formula	case	method	remark	result
ZnO (wurtzite), Mg content 16.7% of cation sites	-3% biaxially strained (0001) film, disorder represented by a single Zn40Mg8O48 SQS, concerted polarization flip through the flat-layered hexagonal structure	LDA	not checked against measurements	E_reversed − E_initial (dopants fixed in place) -0.1 meV per formula unit
polar orthorhombic (Pca21) HfO2 with Ta on 3.12% of the cation sites and N on 1.56% of the anion sites	stress-free, one quasi-random Hf31TaO63N cell, uniform polarization reversal with the polar and spacer layers swapping roles	r2SCAN+rVV10	not checked against measurements	E_reversed − E_initial (dopants fixed in place) 4.5 meV per formula unit; P_s along c (ΔP/2) 54.5 μC cm⁻²